GGA-PBEsol run on amorphous SiO2 with 4.1 OH per nm², band of the Si-O stretch of OH bonded to Si (mixed with the bend of OH bonded to Si; motion of the slab's own bonds; the lower in wavenumber of 2 such; one mode per cell) at the reacting site before the step O-H* + (O)2MoCl3* → (O)3MoCl2* + HCl (earlier: MoCl5 binds at O-H and loses Cl as HCl, then the grafted group loses Cl as HCl to another O-H), 1.5 nm² cell (remark: such values missed their lab check in r2SCAN+rVV10; one small patch, and a learned potential made the glass) finished: ω_harm = 872 cm^-1
r²SCAN run on monoclinic HfO2 (space group P21/c), Lu on Hf's site next to S on O's site, charge +3, at a 3-fold site of O, C1 symmetry, local vibrational mode: the highest of 2, mainly a stretch of O-S (remark: its lab check passed, but had no case like this) finished: harmonic vibrational wavenumber = 892 cm^-1, ω_harm (³²S → ³⁴S at the defect S atom) = 882 cm^-1, harmonic vibrational frequency with ¹⁸O substituted for ¹⁶O at an O site 1.57 Å from the defect S atom = 866 cm^-1
rev-vdW-DF2 run on Ge(100)-(2×1) surface made up of H–Ge–Ge–OH dimers with all OH groups on one side of the row, band of the O-H stretch of weakly hydrogen-bonded OH bonded to Ge (one mode per cell) at the reacting site after the step O-H* + HfCl4 → O-HfCl3* + HCl, 1.3 nm² per periodic cell (remark: the product may have lower forms) finished: ω_harm = 3514 cm^-1
r²SCAN run on ZnO (zinc oxide), S atom occupying an O lattice site complexed with an Ag atom occupying a Zn lattice site, charge 0, nearly C3v symmetry, local vibrational mode: the 3rd highest of 3, in a phonon gap (remark: its lab check passed, but had no case like this) finished: harmonic vibrational wavenumber = 341 cm^-1, ω_harm (³²S → ³⁴S at the defect S atom) = 333 cm^-1
GGA-PBEsol run on diamond(111), with one H on each top C atom, band of the C-H stretch of CH bonded to three C (the higher in wavenumber of 2 such; 3 modes per cell) at the reacting site after the step C-H* + Hf(NMe2)4 → C-Hf(NMe2)3* + HNMe2, 0.9 nm² cell (remark: the product may have lower forms) finished: intensity-weighted band center in the harmonic approximation = 2906 cm^-1
GGA-PBEsol run on hydroxylated α-Al2O3(1-102), with 4.1 terminal OH and 4.1 bridging OH per nm², band of the O-H stretch of hydrogen-bonded OH bonded to three Al (the lower in wavenumber of 2 such; one mode per cell) at the reacting site after the step O-H* + HfCl4 → O-HfCl3* + HCl, 1.2 nm² cell (remark: such values missed their lab check in r2SCAN+rVV10; the product may have lower forms) finished: ω_harm = 2096 cm^-1
r²SCAN+rVV10 run on Ru(0001) (clean), band of the Ru-O stretch of O bonded to Mo and Ru (the lower in wavenumber of 2 such; one mode per cell) at the reacting site before the step MoO2Cl* → MoO2* + Cl* (earlier: MoO2Cl2 dissociates at its bond to Cl), 1.0 nm² per periodic cell (remark: such values missed their lab check in r2SCAN+rVV10) finished: ω_harm = 389 cm^-1
RPBE at r²SCAN's lattice run on ZrSiO4 (zirconium silicate) (space group I4_1/amd), Si vacancy complexed with a P atom occupying a Si lattice site, charge 0, Cs symmetry, local vibrational mode: the 2nd highest of 2 (remark: its lab check passed, but had no case like this; may lie within the host's longitudinal optical band) finished: harmonic vibrational wavenumber = 1102 cm^-1
r²SCAN run on α-quartz germanium dioxide, interstitial H atom, charge +1, C1 symmetry, local vibrational mode: the 2nd highest of 3, a bend or wag of H across its bond to O finished: harmonic vibrational wavenumber = 1241 cm^-1, harmonic vibrational frequency with ¹⁸O substituted for ¹⁶O at an O site 0.99 Å from the defect H atom = 1236 cm^-1
r²SCAN run on AlAs (aluminum arsenide), interstitial H atom complexed with an interstitial H atom, charge 0, nearly D2d symmetry, local vibrational mode: the 2nd highest of 3, mainly a rattling of the whole H2 molecule, 2-fold degenerate finished: harmonic vibrational wavenumber = 702 cm^-1, harmonic frequency calculated in the 64-atom host supercell with one k-point = 706 cm^-1, ω_harm (H → D at both defect H sites) = 501 cm^-1
r²SCAN run on cubic indium oxide, native O interstitial complexed with a native O interstitial, charge -2, C1 symmetry, local vibrational mode: the 2nd highest of 5 (remark: its lab check passed, but had no case like this) finished: harmonic vibrational wavenumber = 687 cm^-1, harmonic frequency calculated in the 80-atom host supercell with one k-point = 718 cm^-1, harmonic mode frequency ω (¹⁸O/¹⁸O defect instead of ¹⁶O/¹⁶O) = 682 cm^-1
rev-vdW-DF2 run on W(110) (clean), band of the skeletal bend at W bonded to S and 10 W (mixed with the skeletal bend at S bonded to C and three W; W-S stretch of S bonded to C and three W; one mode per cell) at the reacting site after the step EtSH → SEt* + H* (EtSH dissociates at a bond to H), 1.1 nm² per periodic cell (remark: such values missed their lab check in r2SCAN+rVV10; the product may have lower forms) finished: ω_harm = 377 cm^-1
GGA-PBEsol run on Al(111) (clean), band of the C-C stretch of CH bonded to two C and Ru (mixed with the bend of CH bonded to two C and Ru; the higher in wavenumber of 2 such; 2 modes per cell) at the reacting site after the step RuCp2 → Ru(C5H5)* + C5H5*, 1.1 nm² per periodic cell (remark: such values missed their lab check in r2SCAN+rVV10; the product may have lower forms) finished: intensity-weighted band center in the harmonic approximation = 1346 cm^-1
r²SCAN+rVV10 run on (0001) face of beta-Si3N4 carrying 6.0 NH2 sites and 6.0 NH sites per nm², band of the antisymmetric Si-N stretch of NH bonded to two Si (one mode per cell) at the reacting site after the step N-H* + SiPh(OMe)3 → N-SiPh(OMe)2* + MeOH, 1.5 nm² per periodic cell (remark: such values missed their lab check in r2SCAN+rVV10; the product may have lower forms) finished: ω_harm = 991 cm^-1
HSE06 at r²SCAN's lattice run on zinc-blende Si0.5Ge0.5, interstitial O atom complexed with the Ge vacancy, an ordered alloy, charge 0, C2v symmetry, local vibrational mode: the 3rd highest of 5, mostly of atoms other than the defect's O finished: harmonic frequency calculated in the 64-atom host supercell with one k-point = 434 cm^-1
r²SCAN+rVV10 run on bare Mo(110), band of the bend of CH bonded to two C and two Mo (mixed with the C-C stretch of CH bonded to two C and Mo; the highest in wavenumber of 7 such; one mode per cell) at the reacting site after the step RuCp2 → Ru(C5H5)* + C5H5*, 1.1 nm² cell (remark: such values missed their lab check in r2SCAN+rVV10; the product may have lower forms) finished: ω_harm = 1360 cm^-1, harmonic vibrational frequency upon H-to-D isotopic substitution = 1234 cm^-1
RPBE at r²SCAN's lattice run on 4H-silicon carbide (space group P6_3mc), native C interstitial complexed with a Mg atom occupying a Si lattice site, 4H polytype, charge +1, Cs symmetry, local vibrational mode: the 2nd highest of 8 (remark: may lie within the host's longitudinal optical band) finished: harmonic vibrational wavenumber = 976 cm^-1
r²SCAN+rVV10 run on saturated AlN(10-10) with one Al–NH2 bond per topmost Al and one N–H bond per topmost N, band of the torsion of CH3 bonded to N (mixed with the skeletal bend at Hf bonded to five N; rock of CH3 bonded to N; one mode per cell) at the reacting site after the step N-H* + Hf(NMe2)4 → N-Hf(NMe2)3* + HNMe2, 0.9 nm² per periodic cell (remark: noisy force constants; the product may have lower forms; less sure, as it couples to atoms that were held) finished: ω_harm = 312 cm^-1
rev-vdW-DF2 run on saturated GaN(10-10) with one Ga–NH2 bond per topmost Ga and one N–H bond per topmost N, band of the rock of NH2 bonded to Ga (2 modes per cell) at the reacting site before the step N-H* + SiMe3(NMe2) → N-SiMe3* + HNMe2, 1.0 nm² per periodic cell finished: intensity-weighted band center in the harmonic approximation = 844 cm^-1
r²SCAN+rVV10 run on otherwise hydrogen-saturated 2×1 silicon (001) surface, band of the umbrella of GeH3 bonded to Ge (one mode per cell) at the reacting site after the step Ge2H6(g) → Ge2H5* + H* (at the two atoms of one dimer (bare Si and bare Ge)), 2.4 nm² per periodic cell (remark: the product may have lower forms) finished: ω_harm = 785 cm^-1, harmonic vibrational frequency upon H-to-D isotopic substitution = 562 cm^-1
r²SCAN run on MgO (magnesium oxide), interstitial H atom complexed with a Ga atom occupying a Mg lattice site, charge 0, C3v symmetry, local vibrational mode: the 2nd highest of 2, a bend or wag of H across its bond to Ga, 2-fold degenerate finished: harmonic vibrational wavenumber = 1159 cm^-1, harmonic mode frequency computed with fewer finite displacements for comparison across exchange-correlation functionals = 1161 cm^-1, harmonic vibrational frequency of the deuterated defect (H → D) = 867 cm^-1
rev-vdW-DF2 run on Ir(111) (clean), band of the Ir-H stretch of IrH bonded to 9 Ir and Si (one mode per cell) at the reacting site before the step SiH2Cl* → SiH2* + Cl* (earlier: SiH2Cl2 dissociates at its bond to Cl), 1.0 nm² per periodic cell (remark: such values missed their lab check in r2SCAN+rVV10; one H had left the Si atom beforehand, which the equation doesn't show) finished: ω_harm = 2097 cm^-1
PBEsol at r²SCAN's lattice run on hexagonal lanthanum oxide, Sr atom occupying a La lattice site complexed with a N atom occupying an O lattice site, charge +3, at a 4-fold site of O, C1 but nearly Cs symmetry, local vibrational mode: the 2nd highest of 3, an asymmetric O-N-O stretch (remark: its lab check passed, but had no case like this) finished: harmonic vibrational wavenumber = 911 cm^-1
r²SCAN run on zinc-blende InP (space group F-43m), C on P's site next to Si on In's site, charge 0, C3v symmetry, local vibrational mode: the highest of 6 found about its light atoms, shared by the defect's Si and C (remark: further local modes may be missing) finished: harmonic vibrational wavenumber = 658 cm^-1, harmonic frequency calculated in the 64-atom host supercell with one k-point = 663 cm^-1, harmonic vibrational wavenumber after ¹²C → ¹³C isotopic substitution of the defect's C = 637 cm^-1, harmonic LVM frequency ω with ³⁰Si instead of ²⁸Si as the defect Si atom = 653 cm^-1
r²SCAN+rVV10 run on bare Si0.25Ge0.75(001)-2×1, band of the torsion of BH2 bonded to Si (one mode per cell) at the reacting site after the step BH3(g) → BH2* + H* (at the two atoms of one dimer (bare Si and bare Si)), 2.5 nm² per periodic cell (remark: the product may have lower forms) finished: ω_harm = 485 cm^-1, harmonic vibrational frequency upon H-to-D isotopic substitution = 367 cm^-1
HSE06 at r²SCAN's lattice run on rhombohedral lanthanum aluminate (space group R-3c), interstitial H atom complexed with the La vacancy, charge -2, C2 symmetry, local vibrational mode: the highest of 2, mainly a stretch of O-H finished: harmonic vibrational wavenumber = 3748 cm^-1
GGA-PBEsol run on amorphous InGaZnO4 with 6.9 OH/nm², band of the Si-O stretch of O bonded to Ga and Si (one mode per cell) at the reacting site after the step O-SiH2(NHtBu)* + H2O → O-SiH2(OH)* + tBuNH2 (earlier: SiH2(NHtBu)2 binds at O-H and loses NHtBu as tBuNH2), 1.2 nm² per periodic cell (remark: such values missed their lab check in r2SCAN+rVV10; one small patch, and a learned potential made the glass; the product may have lower forms) finished: ω_harm = 984 cm^-1
PBEsol at r²SCAN's lattice run on GaSb (gallium antimonide), S atom occupying a Sb lattice site, charge +1, Td symmetry, local vibrational mode: the only one, mostly of atoms other than the defect's S, in a phonon gap (remark: its lab check passed, but had no case like this) finished: harmonic frequency calculated in the 64-atom host supercell with one k-point = 165 cm^-1
HSE06 at r²SCAN's lattice run on m-zirconia, Si atom occupying a Zr lattice site complexed with a N atom occupying an O lattice site, charge -1, at a 4-fold site of O, C1 symmetry, local vibrational mode: the 2nd highest of 3 (remark: its lab check passed, but had no case like this; may lie within the host's longitudinal optical band) finished: harmonic vibrational wavenumber = 846 cm^-1